Computed values

Si30B8O72 glass (a borosilicate with cation ratio B:Si = 4:15), reaction B-O + HF → B-F + H-O of one molecule with one B-O bond, attack on B with 3 O ligands, at one bond of length 1.37 Å selected for a low TS, leaving O attached to 1 B and 1 Si at 124° relative to the bond by rev-vdW-DF2 on r²SCAN+rVV10 geometries (remark: not checked against measurements; the glass is a bond-switching model) -> energy of the molecule beside the bond before it reacts (relative to the free gas and the empty glass) -0.48 eV
electron ionization of gaseous RuCl with loss of a neutral chlorine atom to leave Ru⁺ + 2e⁻ by r²SCAN-D4//ωB97X-D3(BJ) (remark: not checked against measurements; an atom's spin-orbit lowering may be too small) -> thermochemical threshold energy at 0 K 11.27 eV
RhCl(CO)2* on B-precovered Rh(111), 23.8 B nm⁻², 1.01 nm² of surface per periodic cell by RPBE//rev-vdW-DF2 (remark: the same calculation in rev-vdW-DF2 missed its lab check on clean surfaces; the surface itself rearranges; an adsorbed state may be short-lived; it may split as it lands; the layer has a lower arrangement that the search missed) -> adsorption energy (negative if bound) -2.65 eV, change in adsorption energy from the clean surface (positive if weaker) -0.73 eV
amorphous mixed oxide of indium, gallium and zinc in the atomic proportions 1:1:4, O atom (bonded to 1 Ga and 2 Zn; 3.31 Å from the defect) at interstitial H (charge -1; as H on metal; nearest metals Zn at 1.6 Å, Zn at 2.0 Å, Zn at 2.5 Å, Zn at 2.7 Å and Zn at 3.1 Å) by DFT (r2SCAN) (remark: such values missed their lab check; a learned potential made the glass; usually not the lowest form at this charge) -> quadrupole coupling C_Q of ¹⁷O 4.35 MHz, field-gradient asymmetry η 0.71
borophosphosilicate glass (Si28B6P4O75, B:P:Si = 3:2:14), reaction Si-O + NH3 → Si-NH2 + H-O of one molecule with one Si-O bond, at one 1.65 Å bond picked for a low product, with the attacked Si bonded to 4 O, and the leaving O to 1 P and 1 Si at an angle of 137° to the bond, before the molecule comes by r²SCAN+rVV10 (remark: the glass is a bond-switching model) -> Bader charge of the attacked Si 3.27 e, Bader charge of the leaving O -1.59 e
a-SiO2 with 4.1 surface OH sites per nm², band of the bend of OH bonded to Si (mixed with the Si-O stretch of OH bonded to Si; motion of the slab's own bonds; the lower in wavenumber of 2 such; one mode per cell) at the reacting site before the step O-H* + SiHCl3 → O-SiHCl2* + HCl, cell covering 1.5 square nanometres by r²SCAN+rVV10 (remark: such values missed their lab check in r2SCAN+rVV10; one small patch, and a learned potential made the glass; less sure, as it couples to atoms that were held) -> harmonic wavenumber 830 cm-1
wurtzite AlN with Mg and Zr substituting for 12.5% and 12.5% of all cations, respectively, and confined to every second (0001) plane, unstrained Al36Mg6Zr6N48 supercell by DFT-LDA -> longitudinal sound speed along c at open circuit 9.19 km/s
a-InGaZnO4 at a low density of 5.53 g/cm³, Ga atom (bonded to 4 O; 3.69 Å from the defect) at interstitial H (charge -1; as H on metal; nearest metals In at 1.7 Å, Ga at 2.9 Å, In at 2.9 Å, Ga at 3.4 Å and Ga at 3.5 Å) by DFT (r2SCAN) (remark: not checked against measurements; a learned potential made the glass; usually not the lowest form at this charge; includes a lasting rearrangement of the glass; without the cell's charged background, about 0.2 eV higher per unit of positive charge; with the core hole its sign may differ) -> initial-state Ga 1s binding-energy shift (relative to its element's mean in the defect-free film) -0.13 eV, initial-state Ga 1s binding-energy shift (relative to the same atom without the defect) 0.06 eV
gas-phase dissociative electron attachment e⁻ + RuCp(allyl) → RuCp + allyl⁻ by ωB97M-V//ωB97X-D3(BJ) (remark: not checked against measurements) -> thermochemical threshold energy at 0 K 3.30 eV
clean TiN(100), reaction [C2H6N]* + HfCl4 → Cl* + [C2H6N]HfCl3* at a full inhibitor layer of bis(dimethylamino)dimethylsilane (bound by SiMe2(NMe2)2 → SiC4H12N* + C2H6N*; 1.1 per nm²), less one molecule per cell,, 1.78 nm² periodic slab, gas held at 10 Pa by transition-state theory on r²SCAN+rVV10 (remark: not checked against measurements; from a constrained structure, not a true saddle; the top lies beyond the product, and no barrier on the way was located; with estimated vibrations) -> log10 of the prefactor of the reaction from the adsorbed state in s⁻¹ (250 °C) 13.1
Si dangling bond (backed by three Si) near the interface of HfO2/SiO2 on Si(001) (model 2), 0.6 Å into the Si from interface 4, the lower (001) face of Si against SiO2, Fermi level at the VBM of Si, against H2 molecules by hybrid DFT (HSE06) (remark: one site in one model; not checked against measurements) -> formation energy from the H-passivated site (charge +1) 1.27 eV, formation energy from the H-passivated site (charge 0) 1.16 eV, formation energy from the H-passivated site (charge -1) 1.99 eV
trigonal Al2SrH2 [P-3m1], after r2SCAN structural relaxation by DFT (PBEsol) -> product ρλ of resistivity and mean free path (constant mean free path, along a) 85.5 ×10⁻¹⁶ Ω m², product ρλ of resistivity and mean free path (constant mean free path, along c) 115 ×10⁻¹⁶ Ω m², product ρλ of resistivity and mean free path (constant mean free path, from the conductivity's mean over directions) 93.4 ×10⁻¹⁶ Ω m²
Pbcn TiO2 (100) slab model (α-PbO2 prototype, 8 cation layers, no substrate), Miller indices referred to a 4.5 × 5.5 × 4.9 Å cell, clean surface by r²SCAN+rVV10 (remark: not checked against measurements) -> surface stress along the cell's 4.88 Å edge (positive if tensile) -5.74 N/m, surface stress perpendicular to the cell's 4.88 Å edge (positive if tensile) -1.19 N/m, magnitude of the shear surface stress along the cell's 4.88 Å edge 0.00 N/m
orthorhombic PdSi, after r2SCAN structural relaxation, unit cell with b < a < c by DFT (r2SCAN) -> ballistic conductance per area (across the (111) plane) 0.550 ×10¹⁵ S/m²
isolated neutral As–Te atom pair, different orbitals for different spins, lowest state found by scalar-relativistic r²SCAN -> net number of unpaired spins (1.4 Å apart) 1, net number of unpaired spins (1.5 Å apart) 1, net number of unpaired spins (1.6 Å apart) 1, net number of unpaired spins (1.8 Å apart) 1, net number of unpaired spins (2 Å apart) 1, net number of unpaired spins (2.2 Å apart) 1
amorphous In-Ga-Zn oxide (In:Ga:Zn = 5:1:3), Zn atom (bonded to 4 O; 3.81 Å from the defect) at an O vacancy holding one H (charge +1; as H on metal; the missing O was bonded to 3 In and 1 Ga; nearest metals Ga at 1.8 Å, In at 2.2 Å, In at 2.3 Å, In at 2.3 Å and In at 3.4 Å) by LAK on r²SCAN geometries (remark: such values missed their lab check; a learned potential made the glass; the sign means little, as η is near 1) -> quadrupole coupling C_Q of ⁶⁷Zn 13.0 MHz